First-principles data

When DB_Si (Si2O back-bond configuration) with added F near the HfSiO4/Si(001) interface (0.6 Å from the bottom HfSiO4/Si(001) interface (interface 2), on the Si side) is calculated with DFT (r2SCAN) (remark: one site in one model; shallow levels aren't counted; a lower structure may be missing), the q for all EF within the Si band gap is 0.00 e.
We ran HISS on a Si dangling bond (backed by two O and one Si) with added Cl near the interface of SiO2 on Si(001) (model 2) (0.9 Å deep in a-SiO2, measured from interface 1) (remark: one site in one model; shallow levels aren't counted; a lower structure may be missing) and found that its q for all EF within the Si band gap is 0.00 e.
When a V_O+NH defect near the interface of an Al2O3 layer on Si(001) (0.2 Å from the upper (001) face of Si, interface 1, into amorphous Al2O3) is calculated with hybrid DFT (HSE06) (remark: one site in one model; shallow levels aren't counted), the q for all EF within the Si band gap is 0.00 e.
When a Si dangling bond (backed by two N and one O) with added CH3 near the interface of Si4O5N2 on Si(001) (1.9 Å into the amorphous Si4O5N2 from interface 1) is calculated with DFT (r2SCAN) (remark: one site in one model; shallow levels aren't counted; a lower structure may be missing), the q for all EF within the Si band gap is 0.00 e.
We ran DFT (r2SCAN) on Si on Hf's site near the interface of HfO2 on Si(001) (within the amorphous HfO2 layer, 6.2 Å from its boundary with the upper (001) face of Si (interface 1), bonded neighbors of the site: 6 O) (remark: one site in one model; shallow levels aren't counted) and found that its q for all EF within the Si band gap is 0.00 e.